Calculated properties

When AgCoTi [I4mm] is calculated with DFT (r2SCAN), the energy of formation is 0.0 eV per atom.

We ran MACE-MPA-0 (machine-learned potential) on Hf3N4V [P-6m2] and found that its bulk modulus is 240 GPa.